Calculated properties

3C-SiC [F-43m] was studied in PBEsol (remark: doubtful: it includes the strain energy of another functional's geometry), where its energy per atom referenced to form 1 in space group P63mc equals 1.21 meV atom⁻¹. Within PBE+D3(BJ), 15R-zinc(II) sulfide (remark: doubtful: it includes the strain energy of another functional's geometry) is found to have an energy per atom referenced to form 1 in space group P63mc of 0.54 meV atom⁻¹.